| formula | symmetry | system | functional | nearest-neighbor distance of Nb at the dislocation core [Å] | net charge of Nb at the dislocation core from Löwdin population analysis [e] | lowest-energy site to core center distance [Å] | excess Voronoi volume of the lowest-energy site, evaluated in the undecorated dislocation core [%] |
|---|---|---|---|---|---|---|---|
| Al | Fm-3m | Nb on Al's site at the 1/2⟨110⟩ edge dislocation, Burgers vector 1/2⟨110⟩, line along ⟨112⟩, glide plane (111), one defect per 9.8 Å of line | GGA-PBEsol | 2.70 | 0.11 | 1.2 | -1.4 |